First-principles data

Substitutional Co on the Sn site (CoSn) in rutile tin dioxide (charge -1, spin 2, about D2h symmetry, nucleus: Sn with 6 O at 2.05 to 2.09 Å, 3.68 Å from the atom with the most spin, mean of 4 alike) was studied in HSE06 (remark: the isotropic part lacks core polarization), where its principal ¹¹⁹Sn hyperfine value (smallest in size) equals -1.32 MHz, its principal ¹¹⁹Sn hyperfine value (middle in size) equals -1.66 MHz and its principal ¹¹⁹Sn hyperfine value (largest in size) equals -6.04 MHz.